Calculated properties

With DFT (LDA), we obtain for neutral F at an interstitial site in glaserite-type K₁.₅Na₀.₅MoO₄ (P-3m1, No. 164) (cell size N_atoms = 42) a total spin moment ms of the cell of 1 μ_B and a maximum local spin moment of 0.664 μ_B. With DFT (PBEsol), we obtain for a neutral vacancy on the Sr sublattice in Sr₄PtAg (P4/mmm, No. 123) (supercell size: 24 atoms, reference: pure elements) (remark: doubtful) a formation energy of 0.80 eV. As measured, bulk Na4SnSe4 (tetragonal) has a band gap of 2.17 eV (single crystal). With DFT (PBEsol), we obtain for a (001) slab of Na₄SnSe₄ (P-42₁c, No. 114) (slab thickness = 10.9 Å) a theoretical band gap of 1.68 eV. Calculations on ordered Hf₀.₅Ti₂.₅NbN₄ (I4/mmm, No. 139) with DFT (r2SCAN) yield a density of states within about 0.4 eV of the Fermi energy of 0.434 states/eV per atom, a polycrystalline shear modulus in the Voigt-Reuss-Hill approximation of 190.8 GPa, a Hill-averaged Young's modulus of 471.7 GPa, an elastic modulus C11 of 537.3 GPa, an elastic modulus C12 of 226.6 GPa and an elastic modulus C13 of 127.2 GPa.